Computed values

Crystal; Symmetry; Case; Theory; Remark; Result; expt.
tetragonal SiGe; P4_122; (001) slab, H-passivated thin film, t = 9.7 Å; optB86b-vdW; -; VBM depth below vacuum 5.0 eV; -
hexagonal Pt2Pd7; P-62m; (10-10) slab, 19.7 Å thick film; HISS; doubtful: it includes the strain energy of another functional's geometry; surface energy σ 1.4 J/m2; -
trigonal Ta3MoGa2C2; P3m1; (11-20) slab, 6.2 Å thick film; HISS+SOC; -; density of electronic states g(E) within roughly 0.2 eV on either side of the Fermi level 0.332 states/eV per atom; -
V2MnBr6; C2/m; -; optB86b-vdW; not the ground state; highest spin magnetic moment among all atomic sites 4.403 Bohr magnetons; -
tungstenite (WS2); P6_3/mmc; point defect Y(W), site fraction 1/8; DD-RSH-CAM; doubtful: the moment doesn't fit the electron count, so bands are partly filled on this k-mesh; "total spin moment per cell 2.5 Bohr magnetons; highest spin magnetic moment among all atomic sites 0.513 Bohr magnetons"; -
NaCrF6; R-3; V substituting for Cr, 1 in 4; DFT (PBEsol); -; "density of electronic states g(E) within roughly 0.4 eV on either side of the Fermi level 0.393 states/eV per atom; DOS spin polarization near EF 99.48 %; total spin moment per cell 3 Bohr magnetons; highest spin magnetic moment among all atomic sites 0.867 Bohr magnetons"; -
TiB; Cmcm; -; rMS-RPBEl; -; "density of electronic states g(E) within roughly 0.2 eV on either side of the Fermi level 0.491 states/eV per atom; average vF 4.043 10⁵ m/s"; -
hexagonal SrCaNI; P-6m2; neutral point defect Va(Sr), periodic cell with 32 atoms; r2SCAN meta-GGA; -; "mean outward NN displacement Δr around the defect 0.208 angstrom; largest displacement magnitude among host-lattice atoms 0.214 angstrom"; -
rhombohedral CaHfO3; R-3; (11-20) slab, 8.3 Å thick film; HSE06 hybrid DFT; -; "average nearest-neighbor distance 2.062 angstrom; slab thickness between the outermost nuclei 7.356 angstrom; minimum interatomic distance 1.960 angstrom"; -
orthorhombic In2Se; Cmcm; (001) slab, 15.0 Å thick film; DFT (PBEsol); -; computed bandgap 0.0 eV; -
rutile SnO2; P4_2/mnm; point defect P(O), P doping level: 12.5%; BLYP+SOC; -; "total spin moment per cell 0.984 Bohr magnetons; highest spin magnetic moment among all atomic sites 0.396 Bohr magnetons; largest magnitude of the atomic orbital moment μL 0.000 Bohr magnetons"; -
trigonal InSiS3; P-31m; point defect Sb(Si), site fraction 1/6; HSE06+D3(BJ); doubtful: it includes the strain energy of another functional's geometry; substitutional energy 2.5 eV; -
monoclinic ScHf4N5; C2/m; point defect P(N) (site 1 of 3), site fraction 1/15; r2SCAN+D3(BJ)-ATM; -; density of electronic states g(E) within roughly 0.4 eV on either side of the Fermi level 0.270 states/eV per atom; -
wurtzite AlAs; -; (11-20) slab, 18.0 Å thick film; HSE06@PBE; -; EA 3.5 eV; AlAs (zincblende, F-43m): electron affinity = 3.5 eV (298 K)
tetragonal Mg5Sc4; I4/mmm; -; DFT (PBEsol); -; volume 23 Å3/atom; -
orthorhombic IrAl3; Pnma; point defect Si(Al) (site 1 of 2), site fraction 1/24; r2SCAN meta-GGA; doubtful: it relaxed to a cell whose proportions differ from the given one's by over 8%; density of electronic states g(E) within roughly 0.4 eV on either side of the Fermi level 0.186 states/eV per atom; -
Na2LaSbTe2S2; P2/m; -; DFT (PBEsol); -; "Voigt–Reuss–Hill shear modulus 19.90 GPa; Young's modulus (Voigt–Reuss–Hill average) 49.77 GPa; maximum zone-centre vibrational frequency of the computational cell 220.9 1/cm; Poisson's ratio (Voigt–Reuss–Hill average) 0.251; polycrystalline longitudinal sound velocity 3.622 km/s; transverse sound velocity vt of the polycrystalline aggregate 2.090 km/s"; -
Sr2CaAu; Pnma; (100) surface, 11.9 Å film; SevenNet-0 (machine-learned potential); -; surface energy σ 0.3 J/m2; -
tetragonal WPt5Zn4; P4/mmm; (110) slab, 7.9 Å thick film; r2SCAN meta-GGA; -; "average nearest-neighbor distance 2.638 angstrom; slab thickness between the outermost nuclei 6.183 angstrom; minimum interatomic distance 2.601 angstrom"; -
tetragonal VW2B2; P4/mbm; point defect Hf(V), site fraction 1/6; HISS; -; density of electronic states g(E) within roughly 0.4 eV on either side of the Fermi level 0.291 states/eV per atom; -
SrCO3; Imm2; Si substituting for C, 1 in 8; HSE06 hybrid DFT; -; "lattice parameter a 3.852 angstrom; unit cell dimension b 6.953 angstrom; c-axis length 5.275 angstrom; mean dopant–neighbour distance over the 3 closest atoms 1.556 angstrom; per-atom volume change ΔV/V0 2.160 %"; -
hexagonal CaAlAsO; P6_3mc; -; HSE06 hybrid DFT; -; volume 19 Å3/atom; -
LaYCo2; Amm2; (010) surface, 8.0 Å film; optB86b-vdW; doubtful: it includes the strain energy of another functional's geometry; surface energy σ 1.4 J/m2; -
rhombohedral Sc8Si3Te4Se; R-3m; neutral point defect Te(Si), periodic cell with 32 atoms; r2SCAN meta-GGA; -; "mean outward NN displacement Δr around the defect 0.183 angstrom; largest displacement magnitude among host-lattice atoms 0.199 angstrom"; -